Calculated properties

Compound	Space group	Case	Method	Remark	Result
Y5TiN6	C2/m	(010) surface, 15.1 Å film	PBEsol	-	mean density of states in a window of roughly ±0.2 eV centred on EF 0.232 states/eV per atom
monoclinic strontium dialuminate (SrAl4O7)	C2/c	Zr dopant on an Al site (Zr_Al) (site 1 of 2), substituted fraction x = 1/8	DD-r2SCANH	doubtful: differences from other cells or methods may come from unequal k-meshes, smearings or other settings	maximum local spin moment 0.305 Bohr magnetons
Nb2IrPd	P4/mmm	(110) surface, 7.9 Å film	r2SCAN+rVV10	-	mean density of states in a window of roughly ±0.2 eV centred on EF 0.818 states/eV per atom
Zr2N2Se	P63/mmc	(10-11) surface, 6.1 Å film	PBEsol	-	electron affinity 4.99 eV